First-principles data

SevenNet-0 (machine-learned potential) run on CdSe2Te2Zn3 (space group R3m, rhombohedral) finished: enthalpy of formation = -0.3 eV atom⁻¹
DFT (PBEsol) run on O3SZn4 (space group I-42m, tetragonal) finished: modulus of rigidity (Hill average) = 37.30 GPa, Young's modulus E in the Hill approximation = 101.6 GPa, C11 = 153.5 GPa, C12 = 110.3 GPa, C13 = 109.9 GPa
r2SCAN+rVV10 run on Cr3Cu2NbS8 (space group R-3m, rhombohedral) finished: enthalpy of formation = -1.0 eV atom⁻¹
DFT (r2SCAN) run on Pt4ScSr3 (space group P4/mmm, tetragonal) finished: enthalpy of formation = -0.9 eV atom⁻¹
DFT (r2SCAN) run on Ir3Fe3Pd (space group Cmcm), at 9 GPa finished: magnetic moment per atom = 0.0 μB per atom
DFT (PBEsol) run on TaTi5 (space group P-62m, hexagonal) finished: density of states N(E) averaged over approximately E_F ± 0.2 eV = 1.482 states/eV per atom
DFT (LDA) run on S3Sn2Te3V (space group P3m1, trigonal) finished: magnetic moment per atom = 0.1 μB per atom
r2SCAN+SOC run on AlIr6Sc5 (space group Immm, orthorhombic) finished: density of states N(E) averaged over approximately E_F ± 0.4 eV = 0.204 states/eV per atom
hybrid DFT (HSE06) run on Ge8Mg3O20Zn (space group Pm, monoclinic) finished: calculated band gap = 4.5 eV
DFT (r2SCAN) run on Ag12AuIn3 (space group Im-3m, cubic) finished: V/N = 18 Å³ per atom
r2SCAN-L run on Ba4Pt (space group Pm-3m, cubic) finished: density of states N(E) averaged over approximately E_F ± 0.2 eV = 0.789 states/eV per atom
hybrid DFT (HSE06) run on Al5Ge4Rh2SnY6 (space group Amm2, orthorhombic) finished: calculated band gap = 0.0 eV
DFT (LDA) run on AsBr2ClSr3 (space group P4/mmm, tetragonal) (remark: doubtful: it includes the strain energy of another functional's geometry) finished: enthalpy of formation = -2.1 eV atom⁻¹
PET-MAD-S 1.6 (machine-learned potential) run on Cu4PdSr (space group P-6m2, hexagonal), (0001)-plane biaxial strain: +1.5% finished: strain energy E_s = 2.774 meV atom⁻¹, mean in-plane normal stress in the tension-positive convention = 1.766 GPa
HSE03 run on Cu3LiTe4Zr (space group P-43m, cubic), +2.4% [001]/[110] shear strain finished: photon energy at which the absorption coefficient reaches 10 μm⁻¹ = 2.659 eV, reflectance R at λ = 589 nm = 27.70 %, real part of the complex refractive index at 589 nm = 3.222, k at 589 nm = 0.000, real part of the complex refractive index at 193 nm = 1.852, k at 193 nm = 1.354
DFT (PBEsol) run on Cd4SeTe3 (space group P-43m, cubic) finished: average electron effective mass = 0.05 m_e